Calculations on MgAl2Te3Se (space group Aem2) with r2SCAN+rVV10 yield a bulk modulus of 34 GPa.

With derived from HSE06, and from the study of doping limits (r2SCAN, against HSE06's band edges), we obtain for Zn2NiO4 (space group P4_122) a Fermi energy range ΔE_F between the two doping limits of 0.90 eV.

Calculations on a (0001)-oriented Zr4C2ON surface (space group R-3m) with r²SCAN yield a work function of 4.2 eV.

Calculations on Ac3AlO6 (space group Cmc2_1) with r²SCAN yield a density ρ of 7.81 g/cm^3, a ΔE vs. competing phases of 25 meV/atom and a cohesive energy per atom of 6.69 eV per atom.